Simulation summary

Calculations on SrMnGe in P4/nmm with DFT-PBEsol yield a ΔH_f of -0.3 eV per atom.
With HSE06+D3, we obtain for OsCl4 in Cmmm (+1% (001) biaxial strain) a mean atomic volume of 26 Å^3/atom.
Calculations on Pt3ZnPbSb in P1 with DFT (r2SCAN) yield a ΔH_f of -0.4 eV per atom.
Calculations on Ta4Pd in I4/m with DFT-PBEsol yield a density of states within about 0.2 eV of the Fermi energy of 0.889 states/eV per atom, a modulus of rigidity (Hill average) of 67.25 GPa, a VRH Young's modulus of 182.4 GPa, an elastic stiffness constant C11 of 296.7 GPa, an elastic stiffness constant C12 of 158.5 GPa and an elastic stiffness constant C13 of 178.7 GPa.
Calculations on Mn3Fe2Co2 in Cm with DFT-PBEsol yield a calculated electronic band gap of 0.0 eV.
With DFT (r2SCAN), we obtain for Pb2Sn3HgTe6 in C2/m (-2.4% strain applied along the [010] axis) a lattice parameter along the a axis of 19.91 Å, a cell length b of 4.410 Å, a c-axis length of 9.071 Å, a crystallographic density D_x of 7.439 g/cm^3, a nearest-neighbor distance averaged over all atoms of 3.137 Å and a shortest center-to-vertex distance in the Hg coordination polyhedron of 3.132 Å.
With MS0, we obtain for V6C3B in R3 (remark: doubtful: it includes the strain energy of another functional's geometry) a ΔH_f of -0.4 eV per atom.
With rVV10, we obtain for ScOI in Pmmn a mean atomic volume of 23 Å^3/atom.
With DFT-PBEsol, we obtain for PbGe6S2Se5 in C2/m a ΔH_f of -0.3 eV per atom.
Calculations on Ti2NbAl5 in I4/mmm with r2SCAN+rVV10 (remark: doubtful: it includes the strain energy of another functional's geometry) yield a ΔH_f of -0.4 eV per atom.
Calculations on Ag12NiIn3 in P4/mmm (-2.4% strain applied along the [001] axis) with MACE-MPA-0 (machine-learned potential) yield an energy relative to the unstrained structure of 0.831 meV atom⁻¹ and a uniaxial normal stress (compression negative) of -0.561 GPa.
With HSE03, we obtain for SnSe2 in R-3m (+3% uniaxial strain along [11-20], other dimensions held) a calculated electronic band gap of 0.9 eV. Measurements on unstrained SnSe2 (P-3m1) find a band gap of 1.02 eV.